Calculated properties

γ-TiCu (space group P4/nmm) by r2SCAN (remark: not checked against measurements) -> Ti s-orbital share of the PDOS at EF 3 %, Ti p-orbital share of the PDOS at EF 9 %, Ti-d fraction of the projected DOS at the Fermi energy 63 %, Cu s-orbital share of the PDOS at EF 4 %, Cu p-orbital share of the PDOS at EF 15 %, Cu-d fraction of the projected DOS at the Fermi energy 6 %